Mg3Ir2RhIn3 (space group P-62m), (10-10) surface, 6.6 Å film / SCAN+rVV10 (remark: doubtful: it includes the strain energy of another functional's geometry) / surface energy: 1.64 J/m2
Mg2Ni3P (space group P6_3/mmc, #194), (10-10) slab, t_film = 8.5 Å / r2SCAN / surface energy: 1.64 J/m2
Y2PdSe (space group R-3m, #166), (11-20) slab, t_film = 3.9 Å / PBEsol / surface energy: 1.02 J/m2
NbNi2Al3 (space group P4/mmm, #123), (110) slab, t_film = 8.1 Å / WC / surface energy: 2.04 J/m2
Ti2CuAl4 (space group R3m, #160), (11-20) slab, t_film = 7.0 Å / vdW-DF3-opt1 (remark: doubtful: it includes the strain energy of another functional's geometry) / surface energy: 1.46 J/m2
CoPtNi5 (space group R3m, #160), (11-20) slab, t_film = 6.4 Å / PET-OMat-S (machine-learned potential) / surface energy: 2.24 J/m2
NbRhSb (space group F-43m), (110) surface, 10.9 Å film / PBEsol / surface energy: 1.19 J/m2
MgZrPdZn (space group F-43m, #216), (110) slab, t_film = 18.3 Å / PBEsol / surface energy: 1.57 J/m2
ordered Hf0.2Ti0.8C (space group I4/mmm, #139), (110) slab, t_film = 6.6 Å / PET-MAD-S 1.6 (machine-learned potential) / surface energy: 1.91 J/m2
Ca4BiTe2I (space group I4/mmm), (100) surface, 12.7 Å film / r2SCAN / surface energy: 0.33 J/m2
Ca2CuFeO3Se (space group P4/nmm, #129), (100) slab, t_film = 7.6 Å / r2SCAN / surface energy: 0.82 J/m2
ScTlGeCl6 (space group P312, #149), (11-20) slab, t_film = 6.7 Å / PBEsol / surface energy: 0.13 J/m2
α-RhBi2, (001) slab, t_film = 12.3 Å / MACE-MPA-0 (machine-learned potential) (remark: doubtful) / surface energy: 0.56 J/m2
Fe2Co5Ge (space group Pbam, #55), (100) slab, t_film = 12.2 Å / PBEsol / surface energy: 2.67 J/m2
Mg2Cd3STe4 (space group Imm2, #44), (100) slab, t_film = 9.0 Å / PBEsol / surface energy: 0.30 J/m2
ZnAlSbTe (space group R3m), (11-20) surface, 6.5 Å film / HSE12 (remark: doubtful: it includes the strain energy of another functional's geometry) / surface energy: 0.49 J/m2
Ba2SrAg (space group Pnma, #62), (010) slab, t_film = 5.5 Å / PBEsol / surface energy: 0.40 J/m2
LaSnSe (space group I4/mmm, #139), (100) slab, t_film = 8.4 Å / HSE06 (remark: doubtful: it includes the strain energy of another functional's geometry) / surface energy: 0.80 J/m2
pyrite-type FeTe2 (space group Pa-3, #205), (001) slab, t_film = 9.3 Å / r2SCAN / surface energy: 0.75 J/m2
PdAu (space group Pmma, #51), (100) slab, t_film = 7.0 Å / MS1 (remark: doubtful: it includes the strain energy of another functional's geometry) / surface energy: 1.15 J/m2
ZnIn2GeN4 (space group I-42m, #121), (100) slab, t_film = 11.9 Å / r2SCAN+D3(BJ)-ATM (remark: doubtful: it includes the strain energy of another functional's geometry) / surface energy: 2.69 J/m2
ordered In2S1.5Se1.5 (space group C2, #5), (100) slab, t_film = 9.8 Å / PET-MAD-S 1.6 (machine-learned potential) / surface energy: 0.36 J/m2
CoPt5Ni4 (space group P4/mmm, #123), (110) slab, t_film = 5.7 Å / AM05 (remark: doubtful: it includes the strain energy of another functional's geometry) / surface energy: 2.72 J/m2
HgGeSb2 (space group I-42d), (110) surface, 6.7 Å film / GAM / surface energy: 0.28 J/m2